Simulation summary

Within hybrid DFT (HSE06), W on Cd's site in wurtzite CdSe [P63mc] is found to have a distance from the W atom to its nearest neighbour, Se (charge +2) of 2.45 Å, a displacement of the W atom from the lattice site (charge +2) of 0.02 Å, a distance from the W atom to its nearest neighbour, Se (charge +1) of 2.49 Å and a displacement of the W atom from the lattice site (charge +1) of 0.12 Å.